Computed values

TiVTe4, 2D sheet
functional: HSE06 hybrid DFT
maximum spin magnetic moment on a single atom: 1.787 Bohr magnetons